Simulation summary

Compound  Symmetry  Case  Functional  Shear modulus (at small strain) [GPa]
CdTe  F-43m  in shear on (001) along [110], other stresses relaxed  r²SCAN  20
TiSi2  P6222  C40 structure, in shear on (11-21) along [-12-1-3], other stresses relaxed  r²SCAN  124
InAs  No. 216  fully relaxed (001)[110] shear deformation  r²SCAN  39
MoP  No. 187  WC-type, (10-10)[-12-10] shear, other stress components relaxed  r²SCAN  122